Formula, Space group, Case, Method, Remark, Result
CH3NCH adsorbed on Al-terminated γ-TiAl(110), -, -, RPBE//rev-vdW-DF2, the same calculation in rev-vdW-DF2 missed its lab check, "formation energy referenced to gas-phase CH4, NH3 and H2 2.94 eV"
Al, Fm-3m, "free-standing 0.71 nm thick (110) film, 5 atomic layers, 300 K, current along [001]", RPBE on rescaled r2SCAN geometries, not checked against measurements, conductance per unit width in the ballistic limit 9.17 G₀/nm; ballistic electrical conductance divided by cross-section area 0.989 ×10¹⁵ S/m²; ballistic conductance per unit area relative to bulk 0.647; CRTA conductivity divided by the bulk value at identical τ 0.585
atomic Cl overlayer on the Al-Ni co-terminated (110) face of NiAl, -, 0.94 nm² of surface per periodic cell, optB88-vdW//rev-vdW-DF2, not checked against measurements, "adlayer formation energy per adsorbate at 1.1/nm², with gas-phase Cl2 as the reference state -1.92 eV; adlayer formation energy per adsorbate at 6.4/nm², with gas-phase Cl2 as the reference state -2.03 eV; adlayer formation energy per adsorbate at 8.5/nm², with gas-phase Cl2 as the reference state -2.05 eV; adlayer formation energy per adsorbate at 9.6/nm², with gas-phase Cl2 as the reference state -1.94 eV; adlayer formation energy per adsorbate at 10.7/nm², with gas-phase Cl2 as the reference state -1.78 eV; adlayer formation energy per adsorbate at 12.8/nm², with gas-phase Cl2 as the reference state -1.40 eV"
beta-Si3N4, P63/m, Bi on Si's site, r2SCAN with HSE06 band edges, a charge may not be stable; this method missed its lab check on levels, "zero-phonon line for electron capture in charge state 0 3.85 eV; dFC (electron capture, initial charge state 0) 0.92 eV; mean phonon energy Eph for capture of an electron by the 0 charge state 96 meV; Huang–Rhys factor S (lower bound, electron capture, q = 0) 9.6; classical barrier for electron capture by multiphonon emission at a center of charge 0 2.34 eV; emission FWHM at 300 K for electron capture in charge state 0 0.72 eV"
an isolated pair of neutral V and Tc atoms, -, "lowest electronic state found, relative to the separate atoms", scalar-relativistic ωB97M-V, not checked against measurements, pair interaction energy at an interatomic distance of 0.25 Å 10156.3 eV; pair interaction energy at an interatomic distance of 0.3 Å 6733.7 eV; pair interaction energy at an interatomic distance of 0.35 Å 4493.3 eV; pair interaction energy at an interatomic distance of 0.4 Å 3127.1 eV; pair interaction energy at an interatomic distance of 0.45 Å 2246.5 eV; pair interaction energy at an interatomic distance of 0.5 Å 1648.4 eV
OH⁻-induced splitting of the Ta–N bond in the oxidized tantalum nitride surface model TaO(OH)2-NHTaO(OH)2 under aqueous conditions, -, hydrolysis in 1 M etchant with 3 extra explicit solvent waters, ωB97M-V/SMD//B3LYP-D4, "this method missed its lab check; the metal has fewer neighbors than in many solids, so may react far more easily than its film; the metal may hold too few waters; ωB97M-V's barriers on metals are below measured ones; forms with a further bridge, which can be much lower, were left out", "gas-phase electronic contribution to the activation free energy at 25 °C 35.0 kJ/mol; solvation part of ΔG_act (continuum model, T = 25 °C) 12.3 kJ/mol; ΔZPE‡ at 25 °C -11.2 kJ/mol; thermal enthalpy term ΔH‡_therm of the Gibbs energy of activation at 25 °C 0.3 kJ/mol; −TΔS‡ at 25 °C -1.5 kJ/mol"
Mo, Im-3m, "free-standing (100) slab, 1.1 nm thick,, 7 atomic layers thick, top surface covered by an ordered chlorine overlayer at 10.1 atoms nm⁻², T = 300 K, current ∥ [001]", r2SCAN, not checked against measurements; its moments are unsure; the adsorbed atoms are so close that they probably repel and overlap; a lower magnetic state may have been missed, ballistic Landauer conductance per unit width at μ − EF = -0.2 eV 11.6 G₀/nm; ballistic Landauer conductance per unit width at μ − EF = -0.1 eV 12.1 G₀/nm; ballistic Landauer conductance per unit width at μ − EF = +0.1 eV 13.2 G₀/nm; ballistic Landauer conductance per unit width at μ − EF = +0.2 eV 13.5 G₀/nm
Cl-terminated Si(100)-(2×1) (one Cl per dimer atom), -, "surface Si atom (bonded to 4 Si and Cl; 2.9 Å below the adsorbate-free surface's top heavy atom) beside intact adsorbed imidazole, adsorption density 0.85 nm⁻²", r2SCAN+rVV10, a bond of the surface opens, shortest Si-Si bond distance 2.35 Å; largest bonded Si–Si distance 2.48 Å; Si–Cl bond length 2.52 Å